Simulation summary

transition-state theory on rev-vdW-DF2//r2SCAN+rVV10 predicts that tris(cyclopentadienyl)lanthanum adsorbed on a full inhibitor layer of butanethiol (bound by BuSH → C4H9S* + ½ H2; 5.6 per nm²), less one molecule per cell, on bare TiN(100) slab (lateral cell area 1.78 nm², under 10 Pa of gas) (remark: not checked against measurements; the reference layer relaxed to a lower form; with estimated vibrations) has a log10 of the equilibrium fractional coverage by the intact molecule at 250 °C, ignoring reactions of -6.1.

transition-state theory on rev-vdW-DF2//r2SCAN+rVV10 gives tetrakis(dimethylamido)hafnium adsorbed on a full inhibitor layer of FC6H4NH2 (bound by FC6H4NH2 → C6H5NF* + ½ H2; 2.7 per nm²), less one molecule per cell, on bare W(110) surface (lateral cell area 1.48 nm², under 10 Pa of gas) (remark: not checked against measurements; with estimated vibrations) a log10 of the equilibrium fractional coverage by the intact molecule at 250 °C, ignoring reactions of -10.4.

transition-state theory on rev-vdW-DF2//r2SCAN+rVV10 predicts that the reaction Ru(EtCp)2 → C14H17Ru* + H* (by C-H scission; Ru(EtCp)2 = bis(ethylcyclopentadienyl)ruthenium) at a full inhibitor layer of aniline (bound by aniline → C6H6N* + ½ H2; 4.3 per nm²) on bare NiAl(110) (0.92 nm² cell, gas at 10 Pa) (remark: not checked against measurements; from a constrained structure, not a true saddle; the final products' energy is unknown; with estimated vibrations) has a base-10 logarithm of the per-site net rate in s⁻¹ at 150 °C, assuming no competing reactions of -38.9, a base-10 logarithm of the per-site net rate in s⁻¹ at 250 °C, assuming no competing reactions of -31.5 and a base-10 logarithm of the per-site net rate in s⁻¹ at 350 °C, assuming no competing reactions of -26.5.

ωB97M-V//r2SCAN+rVV10 predicts that the reaction [C4H9S]* + MoO2Cl2 → Cl* + [C4H9S]MoO2Cl at a full inhibitor layer of butanethiol (bound by BuSH + F* → C4H9S* + HF; 4.2 per nm²), less one molecule per cell, on a-HfO$_{2}$ with 6.7 F/nm² (slab cell with a surface area of 1.19 nm²) (remark: not checked against measurements; from a constrained structure, not a true saddle; one patch of a glass that a learned potential made; the slab has a lower form; the true top may be higher) has an apparent activation energy relative to the separated reactants of -0.34 eV and an E$_{TS}$ − E$_{IS}$, with the adsorbed state as initial state (IS) of 0.75 eV.

transition-state theory on r2SCAN+rVV10 predicts that the reaction [C2H3O2]* + Ru(C6H6)(chd) → [C2H3O2]Ru(C6H6)* + chd (Ru(C6H6)(chd) = (benzene)(1,3-cyclohexadiene)ruthenium) at a full inhibitor layer of acetic acid (bound by AcOH → C2H3O2* + ½ H2; 7.6 per nm²), less one molecule per cell, on bare Ru(0001) (1.57 nm² cell, gas at 10 Pa) (remark: not checked against measurements; from a constrained structure, not a true saddle; with estimated vibrations) has a base-10 logarithm of the per-site net rate in s⁻¹ at 150 °C, assuming no competing reactions of -27.0 and a base-10 logarithm of the per-site net rate in s⁻¹ at 250 °C, assuming no competing reactions of -22.0.

transition-state theory on optB88-vdW//r2SCAN+rVV10 predicts that the reaction [CH3S]* + Ru(tmm)(CO)3 → [CH3S]Ru(tmm)(CO)2* + CO (Ru(tmm)(CO)3 = tricarbonyl(trimethylenemethane)ruthenium) at a full inhibitor layer of methanethiol (bound by MeSH → CH3S* + ½ H2; 6.1 per nm²), less one molecule per cell, on bare Cu(111) surface (lateral cell area 1.48 nm², under 10 Pa of gas) (remark: not checked against measurements; an unconfirmed saddle; the separated products may be too high; with estimated vibrations) has a base-10 logarithm of the per-site net rate in s⁻¹ at 150 °C, assuming no competing reactions of -12.2, a base-10 logarithm of the per-site net rate in s⁻¹ at 250 °C, assuming no competing reactions of -10.1 and a base-10 logarithm of the per-site net rate in s⁻¹ at 350 °C, assuming no competing reactions of -8.6.

r2SCAN+rVV10 predicts that the reaction [C6H5N]H* + InCp → [C6H5N]In* + CpH (InCp = (cyclopentadienyl)indium) at a full inhibitor layer of aniline (bound by aniline → C6H6N* + ½ H2; 2.6 per nm²) on bare Mo(110) surface (slab cell with a surface area of 1.54 nm²) (remark: not checked against measurements) has an energy change of reaction from isolated reactants to adsorbed products of 0.39 eV and a ΔE$_{r}$ for non-interacting reactants going to non-interacting products of 0.92 eV.

r2SCAN+rVV10 gives the reaction [C10H22Si]H* + RuO4 → [C10H22Si]ORuO2(OH)* at a full inhibitor layer of (dimethylamino)dimethyl(octyl)silane (bound by SiMe2(nOct)(NMe2) + H* → SiC10H23* + C2H7N; 2.8 per nm²) on amorphous SiO$_{2}$ surface with an OH density of 4.1 nm⁻² (slab cell with a surface area of 1.45 nm²) (remark: one patch of a glass that a learned potential made; the reference layer relaxed to a lower form; the slab has a lower form) a reacting H-O distance at the transition state of 1.17 Å, a reacting C-O distance at the transition state of 2.53 Å and a reacting C-H distance at the transition state of 1.41 Å.

ωB97M-V//r2SCAN+rVV10 gives bis(acetylacetonato)dicarbonylruthenium adsorbed on amorphous Al2O3 with 7.2 OH per nm² (2.22 nm² cell) (remark: not checked against measurements; one patch of a glass that a learned potential made; the slab has a lower form) an adsorption energy for molecular (undissociated) adsorption, negative if favourable of -1.55 eV.

transition-state theory on rev-vdW-DF2//r2SCAN+rVV10 gives the reaction N-[C6H12BO2]* + Hf(NMe2)4 → N-Hf(NMe2)3* + [C6H12BO2]NMe2 (Hf(NMe2)4 = tetrakis(dimethylamido)hafnium) at a full inhibitor layer of pinacolborane (bound by HBpin + H* → BC6H12O2* + H2; 1.7 per nm²), less one molecule per cell, on a-Si$_{3}$N$_{4}$ with 4.3 NH$_{2}$/nm² and 4.3 NH/nm² (lateral cell area 1.16 nm², under 10 Pa of gas) (remark: not checked against measurements; crowded by its periodic images; its edge-sharing tetrahedra may be unusually reactive; one patch of a glass that a learned potential made; the slab has a lower form; with estimated vibrations) a base-10 logarithm of the per-site net rate in s⁻¹ at 150 °C, assuming no competing reactions of -25.0, a base-10 logarithm of the per-site net rate in s⁻¹ at 250 °C, assuming no competing reactions of -21.7 and a base-10 logarithm of the per-site net rate in s⁻¹ at 350 °C, assuming no competing reactions of -19.4.

r2SCAN+rVV10 predicts that the reaction Ru(tmm)(CO)3 → C7H5O3Ru* + H* (by C-H scission, and then H2O leaves to the gas; Ru(tmm)(CO)3 = tricarbonyl(trimethylenemethane)ruthenium) at a full inhibitor layer of butylphosphonic acid (bound by BuPO3H2 → PC4H10O3* + H*; 2.8 per nm²), less one molecule per cell, on wz-CoO(0001) with 5.7 bridging OH nm⁻², as a model of the native oxide on cobalt (slab cell with a surface area of 1.40 nm²) (remark: not checked against measurements) has an energy change of reaction from isolated reactants to adsorbed products of -0.07 eV and a ΔE$_{r}$ for non-interacting reactants going to non-interacting products of 0.70 eV.

transition-state theory on optB88-vdW//r2SCAN+rVV10 predicts that the reaction HfCp2Me2 → Hf(C5H5)2Me* + Me* (HfCp2Me2 = bis(cyclopentadienyl)dimethylhafnium) on bare Co(0001) surface (lateral cell area 0.84 nm², under 10 Pa of gas) (remark: r2SCAN+rVV10 missed its lab check on sticking probabilities; an approximate top, which may be no true saddle; crowded by its periodic images; with estimated vibrations) has a log10 of the rate constant from the adsorbed state in s⁻¹ at 250 °C of 10.6.

r2SCAN+rVV10 predicts that dichlorobis(cyclopentadienyl)hafnium adsorbed on disordered RuO2 layer on Ru(0001), with 3.8 OH per nm² (a model of ruthenium's native oxide) (1.57 nm² cell) (remark: not checked against measurements; includes a rearrangement of the surface; one patch of a glass that a learned potential made) has an adsorption energy for molecular (undissociated) adsorption, negative if favourable of -1.53 eV.

transition-state theory on r2SCAN+rVV10 predicts that the reaction Ru(tmm)(CO)3 → C7H5O3Ru* + H* (by C-H scission; Ru(tmm)(CO)3 = tricarbonyl(trimethylenemethane)ruthenium) at a full inhibitor layer of aniline (bound by aniline → aniline*; 1.3 per nm²), less one molecule per cell, on bare Ir(111) surface (lateral cell area 1.59 nm², under 10 Pa of gas) (remark: not checked against measurements; with estimated vibrations) has a k$_{B}$ T² d ln k/dT for the reaction from the adsorbed state at 250 °C of 0.06 eV, a log10 of the frequency factor for reaction of the adsorbed molecule in s⁻¹ at 250 °C of 13.1, a log10 of the rate constant from the adsorbed state in s⁻¹ at 250 °C of 12.5, a base-10 logarithm of the reverse rate coefficient in s⁻¹ at 250 °C of 9.2 and a log10 of the reaction probability at 250 °C of 0.0.

optB88-vdW//r2SCAN+rVV10 gives the reaction C4H10O3P* + H2O → BuPO3H2 + OH* at a full inhibitor layer of butylphosphonic acid (bound by BuPO3H2 + H* → PC4H10O3* + H2; 5.1 per nm²) on Si(100)-(2×1):H with one H per dimer atom (slab cell with a surface area of 1.18 nm²) (remark: r2SCAN+rVV10 missed its lab check on layers' densities and losses) an E$_{TS}$ − E$_{IS}$, with the adsorbed state as initial state (IS) of 0.98 eV, an apparent activation energy relative to the separated reactants of 0.56 eV, an energy change of reaction from isolated reactants to adsorbed products of -0.67 eV, a ΔE$_{r}$ for non-interacting reactants going to non-interacting products of 0.78 eV and an E$_{des}$ of the gaseous product of 1.45 eV.

r2SCAN+rVV10 predicts that the reaction Mo(C6H6)* + H2 → Mo(H2)* + C6H6 on amorphous WO3 with 4.1 OH per nm² (a model of tungsten's native oxide), carrying the product of Mo(C6H6)2 → Mo(C6H6)* + C6H6 (slab cell with a surface area of 1.46 nm²) (remark: one patch of a glass that a learned potential made; the precursor's own reaction is doubtful; the reference surface relaxed to a lower form) has a Mo-H distance in the product between the atoms that were meant to bond of 2.20 Å.